Computed values

compound & system & functional & remark & result \\
\hline
MgBr$_2$ (top)/GaSe (bottom) bilayer with antiparallel alignment and AbbA CbA stacking & site letters run upward, cations lowercase and anions uppercase, layers constrained to equal in-plane lattice constants & HSE06 on r2SCAN+rVV10 geometries & not checked against measurements & calculated energy gap 2.8 eV \\
GaAs(110) + 5.9 H/nm² (adsorbed on the bare surface) & removal of one surface atom as AsH3(g), cell area 1.35 nm² & r2SCAN+rVV10 & not checked against measurements; an upper bound & lowest removal energy found among the sites, with any ligands supplied by the surface 2.88 eV \\
Mo substituting for Al at the Σ5 (310)[001] symmetric tilt grain boundary in L12 Al3Sc & 1.89 solute atoms per nm² & LAK + Landauer transport & the same calculation in r2SCAN missed its lab check on pure metals' clean boundaries; may not be converged & increase in resistance-area product over the clean boundary -0.010 fΩ m²; resistance-area product 1.80 fΩ m²; average electron reflection coefficient 51.0 %; area-normalised Landauer conductance, G/A 0.2830 ×10¹⁵ S/m² \\
atomic hydrogen adsorbed on ruthenium (10-15) with hydrogen preadsorbed at 11.8 atoms/nm² & A = 1.69 nm² & rev-vdW-DF2 & this method missed its lab check on clean surfaces; the clean surface's cell may differ in width & change in adsorption energy relative to the clean surface (positive = weaker binding) 0.30 eV \\
8-formula-unit CaTiO$_3$ perovskite supercell with 1 Na substituted for Ca and 1 Nb for Ti & single quasirandom supercell with P1 symmetry at zero stress, pseudocubic axes a, b, c from shortest to longest & PBEsol on r2SCAN+rVV10 geometries & this method missed its lab check & ion-clamped dielectric constant in the a direction 6.15; electronic dielectric constant ε$_∞$ along b 6.10; ε$_∞$ (E ∥ c) 6.03 \\
a-HfSiO$_4$ & reaction Si-O + CH3OH → Si-OCH3 + H-O of one molecule with one Si-O bond, one site selected for a low-lying product, d(Si–O) = 1.59 Å, ∠Si–O–Hf = 103°, attacked Si with 4 O neighbors, leaving O with 1 Si and 1 Hf & rev-vdW-DF2 on r2SCAN+rVV10 geometries & the same calculation in r2SCAN+rVV10 missed its lab check on reaction energies; a learned potential made the glass; other bonds change too; the search is unsure in glasses with a metal & Δ$_r$E relative to the infinitely separated molecule and glass, negative if exoergic -0.76 eV \\
Ga-Zn-O in the amorphous phase (Ga:Zn at. ratio 1:5) & O atom (bonded to 4 Zn; 3.53 Å from the defect) at an O vacancy holding two H (charge +2; as one H on metal and a hydroxyl; the missing O was bonded to 1 Ga and 3 Zn; nearest metals Ga at 1.8 Å, Zn at 1.9 Å, Zn at 2.5 Å, Ga at 3.2 Å and Zn at 3.2 Å) & HSE06 on r2SCAN geometries & such values missed their lab check; a learned potential made the glass & ¹⁷O quadrupolar coupling constant C_Q 2.29 MHz \\
zircon (ZrSiO$_4$) & phosphorus interstitial defect (P$_{i}$) & hybrid DFT (HSE06) & the guest may have taken a host atom's site & minimum P–O interatomic distance in charge state +5 1.49 angstrom \\
4H-SiC & silicon-vacancy pair (SiC–VC), hk configuration on C sites, total magnetic moment 0 μ_B for q = 0 and 1 μ_B for q = -1 & DFT (r2SCAN) & this method missed its lab check & transition level ε(0/−1) measured from the VBM 2.28 eV; transition level ε(0/−1) measured down from the CBM 0.33 eV \\
BF$_3$ on F-functionalized α-cristobalite SiO$_2$(101) (4.9 F per nm²) & coverage 0.61 × 10¹⁴ cm⁻², molecular state & r2SCAN+rVV10 & - & min. nonbonded d(B···F), B in adsorbate, F in surface 2.54 angstrom; maximum change in B–F bond length upon adsorption 0.010 angstrom \\
amorphous HfOF$_2$ & reaction Hf* + 4 F* + 3 H2(g) → Hf vacancy + HfH3F(g) + 3 HF(g) at a top Hf atom (originally bonded to 6 F), cell area 1.39 nm² & HSE06-D3(BJ)//r2SCAN+rVV10 & r2SCAN+rVV10 missed its lab check on which materials etch; one site of one small amorphous model & net reaction energy per atom removed 8.94 eV \\
clean TiN(100) slab & band of the umbrella of CH3 bonded to Si (3 modes per cell) at the reacting site after the step SiMe3Cl → SiMe3* + Cl*, simulation cell of 1.2 nm² & rev-vdW-DF2 & such values missed their lab check in r2SCAN+rVV10; the product may have lower forms & harmonic freq. (intensity-weighted avg.) 1262 cm-1 \\